DFT results

| compound | symmetry | method | remark | theoretical bandgap energy [eV] | expt. |
|---|---|---|---|---|---|
| Ir2Pt3Al2P (iridium platinum aluminum phosphide) | P-42m | DFT-PBE | - | 0.00 | - |
| TlReO4 | Cmc21 | DFT-r2SCAN | - | 3.74 | - |
| LiIr2Ga intermetallic | Fm-3m | DFT-r2SCAN | - | 0.00 | - |
| NaSbSe2 | R-3m | evGW0 | - | 1.31 | NaSbSe2 (Fm-3m): band gap 1.3 eV (298 K, approximate) |
| Si4OCl4 | Pm | DFT-HSE06 | - | 1.97 | - |
| BaNdO(BO3) | P-6m2 | DFT-HSE06 | 4f levels left out | 4.79 | - |
| CuHgSI | Pna21 | DFT-HSE06 | - | 1.80 | - |
| NaSr2MnH6 (sodium strontium manganese hydride) | Fm-3m | DFT-HSE06 | - | 3.09 | - |
| NaBF4 | I41/a | r2SCAN+rVV10 | - | 9.14 | - |
| Rb3Zn2As3 (rubidium zinc arsenide) | Amm2 | DFT-r2SCAN | - | 0.00 | - |
| BiScBr6 | R-3 | DFT-HSE06 | - | 3.24 | - |
| LiSi5 | P-3m1 | DFT-HSE06 | - | 0.59 | - |